Calculated properties

Calculations on Rh2IrSb3Te3 (P21) with HSE06 yield a theoretical Eg of 0.56 eV.